Calculated properties

| Formula | Case | Method | Remark | Result |
|---|---|---|---|---|
| V_O defect in amorphous In-Ga oxide, In/Ga = 3/1 | realization no. 1 of the 180-atom cell, electron chemical potential at the CBM, atomic reference ½O2 | HISS | a learned potential made the glass; not checked against measurements | formation energy at the most stable site (charge +2) 2.56 eV |
| isolated system of two neutral osmium atoms | head-on approach along the lowest potential curve found, at the stated c.m. energy | scalar-relativistic PBE0 | not checked against measurements; lacks spin-orbit coupling, which matters here | distance of closest approach (at 1 eV) 1.734 Å; distance of closest approach (at 3 eV) 1.684 Å; distance of closest approach (at 10 eV) 1.577 Å; distance of closest approach (at 30 eV) 1.421 Å; distance of closest approach (at 100 eV) 1.207 Å |
| Xe–Hf pair (neutral atoms, isolated) | interaction energy as a fraction of the bare internuclear repulsion, lowest state identified | scalar-relativistic r2SCAN | not checked against measurements; lacks spin-orbit coupling, which matters here | screening function (1.2 Å apart) 0.00296; screening function (1.3 Å apart) 0.00222; screening function (1.4 Å apart) 0.00166; screening function (1.5 Å apart) 0.00123; screening function (1.6 Å apart) 0.000920; screening function (1.8 Å apart) 0.000512 |
| wurtzite Al0.75Sc0.25N in which Si replaces 2.08% of the cations and C replaces 2.08% of the anions | no applied stress, one SQS realization with cell contents Al35Sc12SiCN47 | GGA-PBEsol | the same calculation in r2SCAN+rVV10 missed its lab check | optical permittivity perpendicular to c 5.26; optical permittivity along c 5.57 |
| gaseous ZrCl4(OMe2) | name: tetrachloro(dimethyl ether)zirconium | ωB97X-D3(BJ) | - | Hirshfeld charge on the Zr atom 0.57 e; least positive Hirshfeld charge on one Cl atom -0.21 e; most positive Hirshfeld charge on one Cl atom -0.19 e; Hirshfeld charge on the dimethyl ether ligand 0.21 e |
| polar orthorhombic (Pca21) HfO2 with Sc on 12.5% of the cation sites and compensating vacancies on 3.12% of the O sites | biaxially strained (+2%) (111) film, one Hf28Sc4O62 special quasi-random supercell, monodomain state, direction 1 the long axis and direction 3 the polar axis, with P measured from fluorite | r2SCAN+rVV10 | not checked against measurements | elastic constant C11 324 GPa; elastic constant C22 373 GPa; elastic constant C33 369 GPa; elastic constant C23 111 GPa; elastic constant C13 79 GPa; elastic constant C12 119 GPa |
| monoclinic (P21/c) ZrO2 with Te on 6.25% of the cation sites | stress-free, one quasi-random Zr30Te2O64 cell | r2SCAN+rVV10 | - | mean Bader charge of Te 2.49 e; mean Bader charge of Zr 2.68 e; mean Bader charge of O -1.34 e |
| CH3C(CH2)OH/CoSi2(110) with mixed Co/Si termination | - | r2SCAN+rVV10//rev-vdW-DF2 | the same calculation in rev-vdW-DF2 missed its lab check on binding energies | harmonic free energy of adsorption at 10 Pa (200 °C) -0.11 eV; harmonic free energy of adsorption at 10 Pa (300 °C) 0.18 eV; harmonic free energy of adsorption at 10 Pa (400 °C) 0.47 eV |
| P42/nmc Hf0.5Zr0.5O2 containing 6.25 cation% Y, 3.12 cation% Ce and compensating vacancies on 1.56% of O sites | no applied stress, one SQS realization with cell contents Zr15Hf14Y2CeO63 | r2SCAN+rVV10 | this method missed its lab check | energy relative to the polar Pca21 phase 14.1 meV per formula unit |
| α-quartz silicon(IV) oxide | Cu_Si, charge -2, spin 1/2, about C2 symmetry, nucleus: O with 1 Si at 1.56 Å and 1 Cu at 1.92 Å, 1.92 Å from the atom with the most spin, mean of 2 alike | r2SCAN on HSE06 geometries | - | quadrupole coupling eQVzz/h of ¹⁷O -3.08 MHz; net spin on the atom (in its Voronoi cell) 0.049 electrons |
| interstitial H in amorphous In-Zn oxide (In:Zn = 1:3) | mean over sites | HISS | a learned potential made the glass; not checked against measurements; in r2SCAN it would probably ionise first at some sites; a larger cell would probably lower r2SCAN's barrier at some sites | lowest single-hop barrier (charge -1, H moves among the metals) 0.73 eV |
| aqueous-phase reaction between H2O and Ge(OH)(GeH3)(SiH3)2 forming GeH4 and Ge(OH)2(SiH3)2 | 1 M undissociated species in pure water, implicit solvent only | DLPNO-CCSD(T)/CBS//B3LYP-D4 plus ωB97M-V/SMD solvation | checked against only a few measurements | Gibbs energy of reaction at 25 °C -1.5 kJ/mol |